Calculated properties

[r²SCAN+rVV10] isolated Bi adatom at the A step of stepped Rh(111) (square microfacet) (remark: this method missed its lab check on barriers; the slab's magnetism may be an artefact): terrace hopping barrier, upper terrace = 0.195 eV, energy barrier for hops parallel to the step, at its lower edge = 0.436 eV, step-edge crossing barrier for a downward hop, referenced to the adatom at the upper edge = 0.530 eV, saddle-point energy for hopping down the step relative to the terrace-diffusion saddle point = 0.486 eV, E_ex for descent of the step (from the upper edge) = 0.744 eV, Ehrlich–Schwoebel barrier for exchange (step-descent saddle energy minus terrace saddle energy) = 0.701 eV
[DFT-PBEsol] Bi monomer at a close-packed step on Pt(100) (remark: the same calculation in r2SCAN+rVV10 missed its lab check on barriers): terrace hopping barrier, upper terrace = 1.056 eV, energy barrier for hops parallel to the step, at its lower edge = 0.509 eV, step-edge crossing barrier for a downward hop, referenced to the adatom at the upper edge = 1.195 eV, saddle-point energy for hopping down the step relative to the terrace-diffusion saddle point = 0.220 eV, E_ex for descent of the step (from the upper edge) = 1.488 eV, Ehrlich–Schwoebel barrier for exchange (step-descent saddle energy minus terrace saddle energy) = 0.513 eV